Computed values

crystal	functional	Eckart κ(T) for the highest transition state at T = 100 °C	Eckart κ(T) for the highest transition state at T = 200 °C	Eckart κ(T) for the highest transition state at T = 300 °C	Eckart κ(T) for the highest transition state at T = 400 °C
gas-phase protolysis YCp3 + HCOOH → Y(HCOO)Cp2 + CpH	ωB97M-V//ωB97X-D3(BJ)	1	1	1	1
the gas-phase oxidative addition CoH(PF3)3 + SiH2Cl2 → CoH(SiH2Cl)Cl(PF3)3	ωB97M-V//ωB97X-D3(BJ)	1	1	1	1